PET-OMat-S (machine-learned potential) run on Lu1 Te1 (P6̄m2) finished: total energy with respect to the NaCl-type structure = -32.43 meV atom⁻¹
PET-OMAD-S+D3(BJ) (machine-learned potential) run on Cl1 Li1 (P6₃/mmc) finished: total energy with respect to the NaCl-type structure = 116.9 meV atom⁻¹
MACE-MPA-0 (machine-learned potential) run on orthorhombic GeSe (remark: doubtful: it includes the strain energy of another functional's geometry) finished: total energy with respect to the NaCl-type structure = -14.37 meV atom⁻¹
PBE+D4 run on Cd1 Te1 (P6₃/mmc) finished: total energy with respect to the NaCl-type structure = 71.39 meV atom⁻¹
AM05 run on zincblende MgS finished: total energy with respect to the NaCl-type structure = 58.53 meV atom⁻¹
PET-OMat-S (machine-learned potential) run on GeTe (F-43m) (remark: doubtful: it includes the strain energy of another functional's geometry) finished: total energy with respect to the NaCl-type structure = 244.2 meV atom⁻¹
PBE run on TlI-type TlCl (Cmcm) finished: total energy with respect to the NaCl-type structure = 19.50 meV atom⁻¹
RPBE run on Ge1 S1 (P6₃/mmc) (remark: doubtful: it includes the strain energy of another functional's geometry) finished: total energy with respect to the NaCl-type structure = 82.68 meV atom⁻¹
PBE run on Al1 N1 (P6̄m2) (remark: doubtful: it includes the strain energy of another functional's geometry) finished: total energy with respect to the NaCl-type structure = 650.7 meV atom⁻¹
r²SCAN run on P1 Y1 (F4̄3m) (remark: doubtful: it includes the strain energy of another functional's geometry) finished: total energy with respect to the NaCl-type structure = 554.7 meV atom⁻¹
LDA run on C1 Hf1 (P6₃/mmc), NiAs-type starting geometry (remark: doubtful: it includes the strain energy of another functional's geometry) finished: total energy with respect to the NaCl-type structure = 572.7 meV atom⁻¹
SevenNet-0 (machine-learned potential) run on B2 LiF finished: total energy with respect to the NaCl-type structure = 263.4 meV atom⁻¹